First-principles data

1. intermetallic Ti2NbCo9 (space group Cmmm), uniaxially strained by +3.6% along [100], zero transverse strain: DFT-r2SCAN mean nearest-neighbor separation 2.503 angstrom, distance from niobium to the closest atom in its first coordination shell 2.536 angstrom, maximum first-shell bond length around niobium 2.609 angstrom
2. TiNi2AuZn2 (space group P4mm): optB86b-vdW electronic density of states near the Fermi level (within about 0.2 eV) 0.765 states/eV per atom
3. InAlSe3 (indium aluminum selenide) (space group P63/mmc): SevenNet-0 (machine-learned potential) cell volume per atom 25.0 Å3/atom
4. Gd2RuNi2B6 (gadolinium ruthenium nickel boride) (space group Cmmm): PBE+U maximum site-projected spin moment 6.870 μ_B
5. intermetallic Ti4CoNiCu2 (space group P4mm), (110) plane strained biaxially by +3.6%: DFT-PBEsol electronic density of states near the Fermi level (within about 0.2 eV) 0.924 states/eV per atom, spin polarization around the Fermi energy -19.33 %, maximum site-projected spin moment 1.053 μ_B
6. Mg4As2Se (space group P-6m2): revPBE+D3(BJ) cell volume per atom 26.9 Å3/atom
7. Sc2Ge2Te5 (space group P-3m1): DFT-HSE06 calculated lowest direct band-gap energy E_dir 1.063 eV
8. ordered Ge1.5Si1.5N4 (space group Pm), -1.5% uniaxial deformation along [100]: DFT-PBE electron band mass 0.37 m0